{"compound": "AlN", "system": "neutral O in an interstitial position (Oᵢ), 48 atoms per supercell", "method": "PBEsol", "displacement d_max of the most displaced host atom [angstrom]": 0.542}